Calculated properties

- amorphous Ga-Zn oxide (Ga:Zn = 2:1), O atom (bonded to 3 Ga; 3.74 Å from the defect) at interstitial H (charge -1; as a hydroxyl; nearest metals Zn at 2.3 Å, Ga at 2.4 Å, Zn at 2.9 Å, Ga at 2.9 Å and Ga at 3.1 Å): DFT-r2SCAN (remark: such values missed their lab check; a learned potential made the glass; metals trap two of the electrons; includes a lasting rearrangement of the glass) ¹⁷O quadrupolar coupling constant C_Q 5.33 MHz, η (EFG) 0.56